Calculated properties

| compound | case | functional | remark | result |
|---|---|---|---|---|
| clean β-Si3N4(0001) slab | Cl atom (bonded to Ta; Cl-Ta 2.22 Å) of intact adsorbed TaCl5, areal coverage of 0.67 per square nanometer | r2SCAN ΔSCF on r2SCAN+rVV10 geometries | not checked against measurements; the surface is metastable, as it has a lower form; partly dissociated, with a bond stretched by over 18%; less sure, as electrons probably drifted into a level that the hole pulls down | Cl 2p3/2 core-level shift vs. the mean of the 5 Cl atoms bonded to Ta in gas-phase TaCl5 -0.48 eV; chlorine 2p3/2 shift, final-state (screening) part, relative to Cl bonded to Ta in gaseous TaCl5, averaged over 5 such atoms -1.49 eV |
| gaseous PCl2(NiPr2) | name: dichloro(diisopropylamino)phosphine | ωB97X-D3(BJ) | - | q_Hirshfeld(P) 0.22 e; net charge on each Cl atom from Hirshfeld population analysis -0.13 e; Hirshfeld group charge of the N(i-Pr)₂ ligand 0.03 e |
| gaseous GaBr | name: gallium monobromide | binary-encounter-Bethe (BEB) theory on G0W0 levels//ωB97X-D3(BJ) | not checked against measurements | Maxwell-averaged electron ionisation rate coefficient ⟨σv⟩ at Te = 2 eV 4.2e-16 m³/s; Maxwell-averaged electron ionisation rate coefficient ⟨σv⟩ at Te = 3 eV 3e-15 m³/s; Maxwell-averaged electron ionisation rate coefficient ⟨σv⟩ at Te = 5 eV 1.7e-14 m³/s; Maxwell-averaged electron ionisation rate coefficient ⟨σv⟩ at Te = 10 eV 7.1e-14 m³/s |
| amorphous InGaZnO4 (cooled at 270 K/ps) | O atom (bonded to 4 In; to 3 In without the defect; 3.96 Å from the defect) at interstitial H (charge +1; as a hydroxyl; nearest metals Ga at 2.4 Å, Zn at 2.5 Å, Ga at 3.2 Å, Ga at 3.3 Å and In at 3.4 Å) | r²SCAN | not checked against measurements; a learned potential made the glass; without the cell's charged background, about 0.2 eV higher per unit of positive charge; with the core hole its sign may differ | O 1s binding energy shift without final-state effects, relative to the O average in the defect-free film 0.27 eV; initial-state O 1s core-level binding energy shift relative to the same atom in the defect-free structure 0.39 eV |
| amorphous Ga-Zn oxide (Ga:Zn = 2:1) | O atom (neighbours Ga at 1.92 Å (which has 5 O), Ga at 1.94 Å (3 O), Zn at 2.02 Å (4 O), Zn at 2.05 Å (4 O); 2.94 Å from the defect) at an O vacancy holding one H (charge +1; as H on metal; the missing O was bonded to 2 Ga and 2 Zn; nearest metals Ga at 2.2 Å, Zn at 2.4 Å, Ga at 2.4 Å, Zn at 2.6 Å and Ga at 3.5 Å) | r2SCAN ΔSCF | not checked against measurements; a learned potential made the glass; without the cell's charged background, about 0.2 eV higher per unit of positive charge | core-electron binding energy shift ΔCEBE of O 1s from the O mean in the defect-free film 0.00 eV |
| non-crystalline In-Zn oxide of metal composition In:Zn = 1:3 | Zn atom (bonded to 4 O; 2.90 Å from the defect) at an O vacancy (charge 0; the missing O was bonded to 2 In and 2 Zn; nearest metals In at 1.5 Å, In at 2.0 Å, Zn at 2.5 Å, Zn at 2.9 Å and Zn at 3.0 Å) | r²SCAN | not checked against measurements; a learned potential made the glass; includes a lasting rearrangement of the glass; with the core hole its sign may differ | Zn 1s binding energy shift without final-state effects, relative to the Zn average in the defect-free film -0.05 eV; initial-state Zn 1s core-level binding energy shift relative to the same atom in the defect-free structure 0.05 eV |
| Al2SiO5/GaN(0001) interface with a nearby oxygen vacancy | 2.4 Å into the amorphous Al2SiO5 from interface 1, the Ga face, (0001), of GaN against Al2SiO5, total charge 0, reaction: Si-Si + H2 → Si-H + H-Si | HSE06 | one path at one site in one model; the reactants have a lower arrangement; not checked against measurements | forward reaction barrier 0.64 eV; energy of the final state relative to the initial state -2.03 eV |
| interstitial oxygen near the interface between amorphous HfO2 and the underlying amorphous InGaZn4O7 | 0.5 Å from interface 1 in a-InGaZn4O7, bonded to 2 O for q = +2 and to 2 Hf + 1 Zn for q = -2 | HSE06 | one site in one model; its depth differs with its charge; this method missed its lab check | isotropic 17O hyperfine parameter at the most spin-polarized atom in charge state +1 -57.7 MHz |